First-principles data

Ru(0001), with a quarter layer of O in hcp hollows (2×2), Hf atom (bonded to 4 Cl, and to O of the surface) of intact adsorbed HfCl4, coverage 0.99 per nm² / RPBE ΔSCF on r2SCAN+rVV10 geometries (remark: its lab check passed, but had no case like this; its calibration, in a metal, may not carry over; less sure for a transition metal in a compound) / BE(Hf 4f7/2) relative to the Fermi edge with single-line experimental calibration: 16.04 eV